First-principles data

compound & space group & theory & remark & result \\
\hline
PbIn2PaBr8 & P2/m, #10 & r2SCAN+rVV10 & - & energy above hull 68 meV/atom; cohesive energy 3.42 eV/atom; density 4.79 g/cm³; formation energy with spin-orbit coupling -1.129 eV/atom \\
Li3CuI4 & I-42m, #121 & r2SCAN+rVV10 & - & electron mass (in the ab plane) 0.33 m_e; electron mass (along c) 0.35 m_e \\
Li5NiMn2O8 & C2/m, #12 & r2SCAN+U & - & hole mass (at 13° from c) 1.3 m_e; hole mass (along b) 1.3 m_e; hole mass (at 13° from the normal to the bc plane) 2.9 m_e \\
Ni2Pt3Ag & P-3m1, #164 & r²SCAN & - & resistivity times mean free path along worst axis 12.9 ×10⁻¹⁶ Ω m²; spin polarisation of current 15 % \\
BaAgBi3 & Pmn21, #31 & r2SCAN+rVV10 & - & states at the Fermi level 0.43 per eV per atom \\
Au4Sn2Bi3 & C2/m, #12 & r2SCAN+rVV10 & - & nearest neighbours (Au–Sn) 2.78 Å; nearest neighbours (Au–Bi) 2.86 Å \\
NbPd9Sb2 & P4/mmm, #123 & r²SCAN & - & colour CIELAB (L*) 82; colour CIELAB (a*) 0.00; colour CIELAB (b*) 4; colour CIELAB (C*) 4 \\
FePd12Al3 & P4/mmm, #123 & r²SCAN & - & formation energy -0.49 eV/atom \\
Gd3Ni & Pnma, #62 & r²SCAN & metallic, and in good metals electrons carry most of the heat & bulk over shear modulus 2.13; longitudinal sound speed 3.02 km/s; transverse sound speed 1.62 km/s; mean sound speed 1.81 km/s; Debye temperature 179 K; minimum lattice thermal conductivity 0.39 W/(m K) \\
Y4Cu3Au & Pmm2, #25 & r²SCAN & - & nearest neighbours (Cu–Cu) 2.69 Å; nearest neighbours (Cu–Au) 2.79 Å; nearest neighbours (Y–Cu) 2.83 Å \\
LaAgSi2 & Cmcm, #63 & r²SCAN & - & mean Bader charge (La) 1.47 e; mean Bader charge (Ag) -0.32 e; mean Bader charge (Si) -0.57 e \\
La3Bi2Te & Immm & r2SCAN+rVV10 & - & field gradient Vzz (Bi) 2.24 ×10²¹ V/m²; field gradient's asymmetry (Bi) 0.93; quadrupole coupling size (Bi) 22.8 MHz; highest NQR line (Bi) 3.53 MHz; field gradient Vzz (Te) 1.63 ×10²¹ V/m²; field gradient's asymmetry (Te) 0.32 \\